Calculations on WTa2VC3 [R3m] with PET-OMat-S (machine-learned potential) yield a shear modulus (Hill average) of 64.12 GPa, a Young's modulus (Hill average) of 178.5 GPa, an elastic constant C11 of 484.7 GPa, an elastic constant C12 of 164.7 GPa, an elastic constant C13 of 185.0 GPa and an elastic constant C33 of 442.7 GPa.